Calculated properties

1. TiSnS3Se (Pm), freestanding sheet, number of layers: 1: PBE+D3(BJ) calculated band gap 0.00 eV